First-principles data

MgYPd (Pnma, No. 62) by HSE06 (remark: doubtful: it includes the strain energy of another functional's geometry) -> E_f -0.79 eV per atom
Pd₃Rh₄PtAg₄ (Cm, No. 8) by r2SCAN -> E_f 0.12 eV per atom